DFT results

Task: estimate the transition-state theory on rev-vdW-DF2//r²SCAN+rVV10 result for the reaction [C9H15N2]* + Ru(tmm)(CO)3 → [C9H15N2]Ru(tmm)(CO)2* + CO (Ru(tmm)(CO)3 = tricarbonyl(trimethylenemethane)ruthenium) at a full inhibitor layer of 1,3-diisopropylimidazol-2-ylidene (bound by IiPr → C9H15N2* + ½ H2; 1.7 per nm²) on bare TiN(100) (1.78 nm² cell, gas at 10 Pa) (remark: not checked against measurements; from a constrained structure, not a true saddle; its electronic state is in doubt; the final products' energy is unknown; with estimated vibrations).
Answer: log10 of the site-normalised net rate (s⁻¹) at 150 °C, parallel reactions not considered -49.1, log10 of the site-normalised net rate (s⁻¹) at 250 °C, parallel reactions not considered -40.2 and log10 of the site-normalised net rate (s⁻¹) at 350 °C, parallel reactions not considered -34.1

Q: What does transition-state theory on optB88-vdW//r²SCAN+rVV10 give for the reaction SiMe2(NMe2)2 → SiMe2(NMe2)* + NMe2* (SiMe2(NMe2)2 = bis(dimethylamino)dimethylsilane) on wurtzite CoO(0001) with 5.7 bridging OH per nm² (a model of cobalt's native oxide) (1.40 nm² cell, gas at 10 Pa) (remark: r2SCAN+rVV10 missed its lab check on sticking probabilities; includes a rearrangement of the surface; the product can fall back, so it assumes a further step that takes 1 s; this method nearly closes the oxide's gap)?
A: The log10 of the site-normalised net rate (s⁻¹) at 150 °C, parallel reactions not considered is -0.6, the log10 of the site-normalised net rate (s⁻¹) at 250 °C, parallel reactions not considered is -1.4, the log10 of the site-normalised net rate (s⁻¹) at 350 °C, parallel reactions not considered is -3.3 and the log10 of the site-normalised net rate (s⁻¹) at 450 °C, parallel reactions not considered is -4.8.

Task: estimate the transition-state theory on HSE06-D3(BJ)//r²SCAN+rVV10 result for the reaction [C6H6N]H* + Ru(EtCp)2 → [C6H6N]Ru(EtCp)* + EtCpH (Ru(EtCp)2 = bis(ethylcyclopentadienyl)ruthenium) at a full inhibitor layer of aniline (bound by aniline → aniline*; 3.3 per nm²) on amorphous HfO$_2$ bearing 6.7 fluorine atoms per square nanometer (1.19 nm² supercell, gas pressure 10 Pa) (remark: not checked against measurements; a higher saddle may lie on the way; a spectator ligand has slipped on or left its metal; one patch of a glass that a learned potential made; the slab has a lower form; with estimated vibrations).
Answer: log10 of the site-normalised net rate (s⁻¹) at 150 °C, parallel reactions not considered -47.5, log10 of the site-normalised net rate (s⁻¹) at 250 °C, parallel reactions not considered -38.6 and log10 of the site-normalised net rate (s⁻¹) at 350 °C, parallel reactions not considered -32.6

Task: estimate the transition-state theory on rev-vdW-DF2//r²SCAN+rVV10 result for the reaction Ru(tmm)(CO)3 → C7H5O3Ru* + H* (by C-H scission; Ru(tmm)(CO)3 = tricarbonyl(trimethylenemethane)ruthenium) on clean Cu(110) surface (1.08 nm² supercell, gas pressure 10 Pa) (remark: this method missed its lab check on sticking probabilities; a higher saddle may lie on the way; assumes that the H is carried off; the adsorbed molecule has a nearly broken bond; with estimated vibrations).
Answer: log10 of the site-normalised net rate (s⁻¹) at 150 °C, parallel reactions not considered 1.2, log10 of the site-normalised net rate (s⁻¹) at 250 °C, parallel reactions not considered 3.5, log10 of the site-normalised net rate (s⁻¹) at 350 °C, parallel reactions not considered 4.1 and log10 of the site-normalised net rate (s⁻¹) at 450 °C, parallel reactions not considered 4.1